crystal; case; method; remark; result
clean Cu(111); "reaction CoCp(CO)2 → Co(C5H5)(CO)* + CO* (CoCp(CO)2 = dicarbonyl(cyclopentadienyl)cobalt) at a full inhibitor layer of acetylacetone (enol) (bound by Hacac → C5H7O2* + ½ H2; 2.7 per nm²), 1.48 nm² surface unit cell"; rev-vdW-DF2//r2SCAN+rVV10; "not checked against measurements; a higher saddle may lie on the way; the inhibitors move aside, over an unknown barrier"; "ΔE‡ relative to the separated reactants -0.02 eV; activation energy from the adsorbed state 0.30 eV; change in transition-state energy on inhibition, inhibited minus uninhibited, most favourable site on each surface 0.58 eV"
amorphous HfO2 with 6.7×10¹⁴ OH/cm²; "reaction O-[C3H9Si]* + LaCp3 → O-La(C5H5)2* + [C3H9Si]C5H5 (LaCp3 = tris(cyclopentadienyl)lanthanum) at a full inhibitor layer of (dimethylamino)trimethylsilane (bound by SiMe3(NMe2) + H* → SiC3H9* + C2H7N; 2.5 per nm²), less one molecule per cell,, 1.19 nm² surface unit cell"; rev-vdW-DF2//r2SCAN+rVV10; "not checked against measurements; a spectator ligand has slipped on or left its metal; one patch of a glass that a learned potential made"; "ΔE‡ relative to the separated reactants 1.41 eV; activation energy from the adsorbed state 2.50 eV"
amorphous TiO2 with 4.1×10¹⁴ OH/cm²; reaction Mo(C6H6)2 → Mo(C6H6)* + C6H6, 1.46 nm² surface unit cell; optB88-vdW//r2SCAN+rVV10; "r2SCAN+rVV10 missed its lab check on barriers; a lower path may exist; a spin crossing wasn't calculated; a structure isn't fully relaxed; one patch of a glass that a learned potential made; the saddle covers only part of the step; the saddle may be that of another motion"; ΔE‡ relative to the separated reactants -0.36 eV
amorphous SiO2 with 4.1×10¹⁴ OH/cm²; "reaction Ru(tmm)(CO)3 → Ru(tmm)(CO)2* + CO (Ru(tmm)(CO)3 = tricarbonyl(trimethylenemethane)ruthenium) at a full inhibitor layer of phenylphosphonic acid (bound by PhPO3H2 + OH* → PC6H6O3* + H2O; 3.4 per nm²), 1.45 nm² surface unit cell"; r2SCAN+rVV10; "not checked against measurements; from a constrained structure, not a true saddle; one patch of a glass that a learned potential made; the slab has a lower form"; "ΔE‡ relative to the separated reactants 5.71 eV; activation energy from the adsorbed state 6.29 eV; change in transition-state energy on inhibition, inhibited minus uninhibited, most favourable site on each surface 4.67 eV"
amorphous-like RuO2 layer on Ru(0001) with 3.8 surface OH per nm² (modelling Ru's native oxide); "reaction O-H* + Ru(tmm)(CO)3 → O-Ru(CO)3(tmm·H)* (Ru(tmm)(CO)3 = tricarbonyl(trimethylenemethane)ruthenium) at a full inhibitor layer of butylphosphonic acid (bound by BuPO3H2 + OH* → PC4H10O3* + H2O; 3.8 per nm²), less one molecule per cell,, 1.57 nm² surface unit cell"; rev-vdW-DF2//r2SCAN+rVV10; "not checked against measurements; a surface atom is drawn up, over an unknown barrier; from a constrained structure, not a true saddle; its electronic state is in doubt; one patch of a glass that a learned potential made; the reference layer relaxed to a lower form"; "ΔE‡ relative to the separated reactants 3.04 eV; activation energy from the adsorbed state 3.55 eV; change in transition-state energy on inhibition, inhibited minus uninhibited, most favourable site on each surface 2.94 eV"
wurtzite CoO(0001) with 5.7 bridging OH per nm² (a model of cobalt's native oxide); "reaction O-H* + HfCl4 → O-HfCl3* + HCl at a full inhibitor layer of (dimethylamino)trimethylsilane (bound by SiMe3(NMe2) + H* → SiC3H9* + C2H7N; 2.8 per nm²), 1.40 nm² cell"; r2SCAN+rVV10; "not checked against measurements; from a constrained structure, not a true saddle; the inhibitors move aside, over an unknown barrier; the top may be a constrained point on the way into the layer"; "ΔE‡ relative to the separated reactants 0.97 eV; change in transition-state energy on inhibition, inhibited minus uninhibited, most favourable site on each surface 3.49 eV"
bare Ru(0001); "reaction [C6H9]* + RuO4 → [C6H9]O2RuO2* at a full inhibitor layer of 1-hexyne (bound by BuCCH → C6H9* + ½ H2; 6.3 per nm²), less one molecule per cell,, 1.57 nm² cell"; optB88-vdW//r2SCAN+rVV10; "not checked against measurements; the top may be a constrained point on the way into the layer"; ΔE‡ relative to the separated reactants -0.63 eV
amorphous Al2O3 with 7.2×10¹⁴ OH/cm²; reaction O-H* + SiCl4 → O-SiCl3* + HCl, 1.11 nm² surface unit cell; rev-vdW-DF2//r2SCAN+rVV10; "r2SCAN+rVV10 missed its lab check on barriers; a lower path may exist; an adduct forms first, over the path's highest saddle; one patch of a glass that a learned potential made; other bonds change too; the slab has a lower form"; transition-state energy (relative to the separated reactants, after an earlier step) -0.52 eV
clean W(110); "reaction Hf(NMe2)4 → C8H23HfN4* + H* (by C-H scission; Hf(NMe2)4 = tetrakis(dimethylamido)hafnium) at a full inhibitor layer of pentanenitrile (bound by BuCN → C5H8N* + ½ H2; 2.7 per nm²), 1.48 nm² surface unit cell"; rev-vdW-DF2//r2SCAN+rVV10; not checked against measurements; "ΔE‡ relative to the separated reactants 0.35 eV; activation energy from the adsorbed state 1.12 eV; change in transition-state energy on inhibition, inhibited minus uninhibited, most favourable site on each surface 3.39 eV"
bare TiN(100); "reaction [CH3O3S]* + Ru(EtCp)2 → EtCp* + [CH3O3S]Ru(EtCp)* (Ru(EtCp)2 = bis(ethylcyclopentadienyl)ruthenium) at a full inhibitor layer of methanesulfonic acid (bound by MeSO3H → CH3SO3* + ½ H2; 5.6 per nm²), less one molecule per cell,, 1.78 nm² cell"; rev-vdW-DF2//r2SCAN+rVV10; "not checked against measurements; a lower path may exist; from a constrained structure, not a true saddle"; "ΔE‡ relative to the separated reactants 6.74 eV; activation energy from the adsorbed state 7.46 eV"
OH/H-terminated Si(100)-(2×1) (one of each per dimer, all OH on the same side of the dimer row); reaction Si-H* + MoCl5 → Si-MoCl4* + HCl, 1.18 nm² surface unit cell; optB88-vdW//r2SCAN+rVV10; "r2SCAN+rVV10 missed its lab check on barriers; a lower path may exist"; ΔE‡ relative to the separated reactants -0.20 eV
clean Mo(110); "reaction Al(iBu)3 → Al(iBu)2* + iBu* (Al(iBu)3 = triisobutylaluminium) at a full inhibitor layer of butanethiol (bound by BuSH → C4H9S* + ½ H2; 5.9 per nm²), less one molecule per cell,, 1.54 nm² surface unit cell"; rev-vdW-DF2//r2SCAN+rVV10; "not checked against measurements; a surface atom is drawn up, over an unknown barrier; from a constrained structure, not a true saddle"; "ΔE‡ relative to the separated reactants 5.47 eV; activation energy from the adsorbed state 6.11 eV; change in transition-state energy on inhibition, inhibited minus uninhibited, most favourable site on each surface 8.00 eV"
amorphous WO3 surface bearing 4.1 OH groups per square nanometer, a model of the native oxide on W metal; "reaction O-H* + HfCl4 → O-HfCl3* + HCl at a full inhibitor layer of trimethoxy(propyl)silane (bound by Si(nPr)(OMe)3 + H* → SiC5H13O2* + CH4O; 2.0 per nm²), 1.46 nm² surface unit cell"; r2SCAN+rVV10; "not checked against measurements; a higher saddle may lie on the way; an unconfirmed saddle; one patch of a glass that a learned potential made"; "ΔE‡ relative to the separated reactants 0.19 eV; activation energy from the adsorbed state 1.18 eV; change in transition-state energy on inhibition, inhibited minus uninhibited, most favourable site on each surface 1.01 eV"
hydroxylated wz-ZnO(0001) slab with a bridging OH surface density of 5.6 nm⁻²; "reaction Hf(NMe2)4 → Hf(NMe2)3* + NMe2* (Hf(NMe2)4 = tetrakis(dimethylamido)hafnium) at a full inhibitor layer of butanethiol (bound by BuSH + OH* → C4H9S* + H2O; 5.5 per nm²), 1.44 nm² surface unit cell"; optB88-vdW//r2SCAN+rVV10; "not checked against measurements; from a constrained structure, not a true saddle; the polar slab has an unscreened field"; "ΔE‡ relative to the separated reactants 9.94 eV; activation energy from the adsorbed state 10.70 eV; change in transition-state energy on inhibition, inhibited minus uninhibited, most favourable site on each surface 12.83 eV"